Calculated properties

Al4YCa in F-43m, No. 216
functional: r²SCAN
degree of current spin polarization (negative when minority-spin dominated): 0.00 %
ωp,min over all directions: 4.33 eV
plasma frequency maximized over polarization directions: 4.33 eV
resistivity × mean free path (ρλ): 15.6 10⁻¹⁶ Ω m²
ρ0λ along the optimal transport axis: 15.6 10⁻¹⁶ Ω m²
ρλ along the worst axis: 15.6 10⁻¹⁶ Ω m²

CuAsO3 in R-3
functional: r²SCAN
calculated band gap: 0.00 eV

MoWZr in Imma, No. 74, (013) facet
functional: r²SCAN
surface energy per unit area: 2.93 J/m^2

Lu2HgO4 in C2/m
functional: r²SCAN
B0: 132 GPa